First-principles data

compound & symmetry & theory & magnetic moment per atom [μB per atom] \\
\hline
orthorhombic WTi2VO8 & #21 & DFT (PBEsol) & 0.20 \\
Li6CoO4 & P42/nmc & LDA (VWN) & 0.27 \\